amorphous InGaZnO₄ quenched at 270 K/ps, Zn atom (neighbours O at 1.88, 1.94 and 2.11 Å; H at 1.67 Å; nearest metal In at 2.98 Å; 1.67 Å from the defect) at interstitial H (charge -1; as H on metal; nearest metals Zn at 1.7 Å, In at 1.8 Å, Ga at 3.0 Å, Zn at 3.0 Å and Ga at 3.5 Å)
functional: HSE06 ΔSCF on r2SCAN geometries
remark: not checked against measurements; a learned potential made the glass; usually not the lowest form at this charge; without the cell's charged background, about 0.2 eV higher per unit of positive charge
Zn 2p XPS binding energy shift vs. the mean over Zn atoms in the defect-free film: -0.11 eV